Computed values

Within G₀W₀@r²SCAN, CsCdAuS2 [Cmme] (at the r2SCAN+rVV10 geometry) is found to have a computed band gap of 3.59 eV. In the lab, CsCdAuS2 (orthorhombic) shows a band gap of 3.06 eV.
Within PBE, KTP-type RTA is found to have a computed band gap of 3.19 eV.
CrOCl (chromium(III) oxide chloride) [Pmmn] was studied in r²SCAN0, where its computed band gap equals 4.83 eV. When it is measured, the band gap is 2.8 eV (bulk).
Rb3Ta2AsS11 [Cc] (at the r2SCAN+rVV10 geometry) was studied in HISS, where its computed band gap equals 3.19 eV. In experiments on Rb3Ta2AsS11 (Cc), the optical gap is 2.21 eV (powder, electronic absorption spectroscopy).